| Formula | System | Method | Remark | Thermochemical reaction threshold ΔE(0 K) [eV] |
|---|---|---|---|---|
| RhI3⁻ formation by electron attachment to gas-phase RhI4 with loss of a neutral iodine atom | - | CCSD(T)//ωB97X-D3(BJ) | not checked against measurements; a large triples correction; a ground state's spin is unsure | -2.32 |
| gas-phase electron-impact dissociative ionization e + GeCl2(PH3) → GeCl2⁺ + PH3 + 2e | - | PBE0-D3(BJ)//ωB97X-D3(BJ) | not checked against measurements | 10.51 |
| the gas-phase dissociative electron attachment e⁻ + SiO → Si + O⁻ | - | ωB97M-V//ωB97X-D3(BJ) | not checked against measurements | 6.78 |
| gas-phase dissociative ionization e⁻ + HfCl4(thf) → HfCl3(thf) + Cl⁺ + 2 e⁻ | thf: tetrahydrofuran | r2SCAN-D4//ωB97X-D3(BJ) | not checked against measurements | 18.19 |
| the gas-phase ion-pair formation e⁻ + C3F8 → C2F5⁻ + CF3⁺ + e⁻ | parent molecule: octafluoropropane | ωB97M-V//ωB97X-D3(BJ) | not checked against measurements | 10.98 |
| gas-phase dissociative electron attachment e⁻ + RhMe(CO)3 → Rh(CO)3⁻ + CH3 | - | CCSD(T)//ωB97X-D3(BJ) | not checked against measurements | 0.10 |
| free-electron attachment to vapor-phase BCl2(OH) releasing one chlorine atom and leaving BCl(OH)⁻ as a loosely bound adduct of its fragments | - | PBE0-D3(BJ)//ωB97X-D3(BJ) | not checked against measurements | 3.32 |
| gas-phase ion-pair formation e⁻ + Nb(NtBu)H → Nb(NtBu)⁺ + H⁻ + e⁻ | - | PBE0-D3(BJ)//ωB97X-D3(BJ) | not checked against measurements | 8.58 |
| gas-phase dissociative ionization e⁻ + SiCl2(OtBu) → SiCl(OtBu) + Cl⁺ + 2 e⁻ | - | PBE0-D3(BJ)//ωB97X-D3(BJ) | not checked against measurements | 15.88 |
| dissociative electron capture by gaseous CH2FCF3 to give CF3CHF + H⁻ | parent molecule: 1,1,1,2-tetrafluoroethane | ωB97M-V//ωB97X-D3(BJ) | not checked against measurements | 3.54 |
| dissociative electron attachment to gas-phase Al(O2CH)2 forming O2CH⁻ and Al(O2CH) | - | CCSD(T)//ωB97X-D3(BJ) | not checked against measurements | 0.41 |
| CH2CFCH2⁺ + H + 2e⁻ channel in electron ionization of gas-phase CH3CF=CH2 | parent molecule: 2-fluoropropene | CCSD(T)//ωB97X-D3(BJ) | - | 12.32 |
| CCl2⁻ formation by electron attachment to gas-phase COCl2 with loss of a neutral oxygen atom | - | r2SCAN-D4//ωB97X-D3(BJ) | not checked against measurements | 5.54 |
| gas-phase dissociative ionization e⁻ + GaH2(NHtBu) → GaH(NHtBu) + H⁺ + 2 e⁻ | - | r2SCAN-D4//ωB97X-D3(BJ) | not checked against measurements | 16.95 |
| dissociative electron ionisation of isolated TiF4(PH3) (products: TiF4, PH3⁺, 2 e⁻) | - | B2GP-PLYP-D3(BJ)//ωB97X-D3(BJ) | not checked against measurements | 9.95 |
| the gas-phase dissociative electron attachment e⁻ + GeH3(NHMe) → GeH3 + NHMe⁻ | - | PBE0-D3(BJ)//ωB97X-D3(BJ) | not checked against measurements | 2.86 |
| gas-phase ion-pair formation e⁻ + TaCl4(NHMe) → TaCl3(NHMe)⁺ + Cl⁻ + e⁻ | - | r2SCAN-D4//ωB97X-D3(BJ) | not checked against measurements | 6.82 |
| dissociative electron capture by gaseous PH2Cl to give PHCl + H⁻ | - | r2SCAN-D4//ωB97X-D3(BJ) | not checked against measurements | 2.43 |
| gas-phase EI fragmentation pathway ZrF3 + e⁻ → ZrF2 + F⁺ + 2e⁻ | - | B2GP-PLYP-D3(BJ)//ωB97X-D3(BJ) | not checked against measurements; a ground state's spin is unsure | 24.30 |
| gas-phase EI fragmentation pathway MoO2H2 + e⁻ → Mo(O)H2 + O⁺ + 2e⁻ | - | CCSD(T)//ωB97X-D3(BJ) | not checked against measurements; a large triples correction | 20.15 |
| gas-phase ion-pair formation e⁻ + EtCp → C5H4⁻ (SMILES [C]1C=CC=C1) + C2H5⁺ + e⁻ | parent molecule: ethylcyclopentadienyl radical | B2GP-PLYP-D3(BJ)//ωB97X-D3(BJ) | not checked against measurements | 10.70 |
| the gas-phase dissociative ionization e⁻ + InMe → In⁺ + CH3 + 2 e⁻ | - | r2SCAN-D4//ωB97X-D3(BJ) | not checked against measurements | 7.93 |
| WFCl⁺ formation from gas-phase WF2Cl (e⁻ + WF2Cl → WFCl⁺ + F + 2e⁻) | - | r2SCAN-D4//ωB97X-D3(BJ) | not checked against measurements | 13.81 |
| dissociative electron ionisation of isolated SnF(OH)3 (products: SnF(OH)2, OH⁺, 2 e⁻) | - | r2SCAN-D4//ωB97X-D3(BJ) | not checked against measurements | 16.50 |
| dissociative electron capture by gaseous WOCl4(C2H4) to give WOCl3(C2H4) + Cl⁻ | - | B2GP-PLYP-D3(BJ)//ωB97X-D3(BJ) | not checked against measurements | -0.69 |
| gas-phase dissociative ionization e⁻ + SiH2Me → SiH2 + CH3⁺ + 2 e⁻ | - | B2GP-PLYP-D3(BJ)//ωB97X-D3(BJ) | not checked against measurements | 12.55 |
| gas-phase dissociative electron attachment e⁻ + Rh(C5Me5) → Rh + C5Me5⁻ | - | ωB97M-V//ωB97X-D3(BJ) | not checked against measurements; a ground state's spin is unsure; an atom's spin-orbit lowering may be too small | 1.79 |
| gas-phase dissociative electron attachment e⁻ + AlMe2(OPh) → AlMe2⁻ + OPh | - | B2GP-PLYP-D3(BJ)//ωB97X-D3(BJ) | not checked against measurements; spin-contaminated | 3.75 |
| the gas-phase dissociative ionization e⁻ + GeCl(OMe) → Ge(OMe) + Cl⁺ + 2 e⁻ | - | r2SCAN-D4//ωB97X-D3(BJ) | not checked against measurements | 17.36 |
| gas-phase ion-pair dissociation e⁻ + SbFCl2 → SbFCl⁺ + Cl⁻ + e⁻ | - | r2SCAN-D4//ωB97X-D3(BJ) | not checked against measurements | 8.44 |
| dissociative electron capture by gaseous HNO to give NH + O⁻ | - | ωB97M-V//ωB97X-D3(BJ) | not checked against measurements | 3.62 |
| the gas-phase dissociative electron attachment e⁻ + In(OAc)3 → In(OAc)2 + OAc⁻ | - | r2SCAN-D4//ωB97X-D3(BJ) | not checked against measurements | 0.91 |